r²SCAN predicts that Y2PdAl (space group P4/mmm) has an ε_1 at 633 nm of -3.6 and an ε″(633 nm) of 18.